Calculated properties

MgLaIr2Ge2 in P-3m1 was studied in PET-MAD-S 1.6 (machine-learned potential) (remark: without LO-TO splitting), where its top optical phonon equals 318 cm-1. Within PET-OMat-S (machine-learned potential), LaNi$_2$GeN in Cmcm (remark: without LO-TO splitting) is found to have a top optical phonon of 545 cm-1. Within PET-OMAD-S (machine-learned potential), YSc4Pd5 in P4/mmm (remark: without LO-TO splitting) is found to have a top optical phonon of 264 cm-1. La$_2$PTe in R3m was studied in GGA-PBEsol (remark: without LO-TO splitting), where its top optical phonon equals 256 cm-1. Within PET-MAD-S 1.6 (machine-learned potential), FrAlGe in P4/nmm (remark: doubtful: it relaxed to a cell whose proportions differ from the given one's by over 8%; without LO-TO splitting) is found to have a top optical phonon of 312 cm-1. Within PET-OMAD-S (machine-learned potential), La$_4$As$_2$TeS in Imma (remark: without LO-TO splitting) is found to have a top optical phonon of 203 cm-1. FrKCl2 in R-3m was studied in GGA-PBEsol (remark: without LO-TO splitting), where its top optical phonon equals 143 cm-1. Within GGA-PBEsol, TaNb11 in Immm (remark: without LO-TO splitting) is found to have a top optical phonon of 202 cm-1. Co2Pt4CuAl in Cm was studied in EAM (force field) (remark: without LO-TO splitting), where its top optical phonon equals 311 cm-1. Ru$_3$GaAl$_2$ in Cmmm was studied in GGA-PBEsol (remark: without LO-TO splitting), where its top optical phonon equals 344 cm-1. Pb$_5$SSe$_2$Te$_2$ in I4mm was studied in GGA-PBEsol (remark: without LO-TO splitting), where its top optical phonon equals 194 cm-1. Within PET-OMAD-S (machine-learned potential), SrLaGe$_4$ in I$\bar{4}$m2 (remark: without LO-TO splitting) is found to have a top optical phonon of 262 cm-1. La$_4$SbSe$_2$S in Imma was studied in GGA-PBEsol (remark: without LO-TO splitting), where its top optical phonon equals 223 cm-1. Cd5S4Se in I-4 was studied in PET-MAD-S 1.6 (machine-learned potential) (remark: without LO-TO splitting), where its top optical phonon equals 287 cm-1. Within GGA-PBEsol, Sc$_4$Ir$_3$ in R$\bar{3}$m (remark: without LO-TO splitting) is found to have a top optical phonon of 279 cm-1. V$_3$W$_2$Al in P4/mmm was studied in GGA-PBEsol (remark: without LO-TO splitting), where its top optical phonon equals 354 cm-1.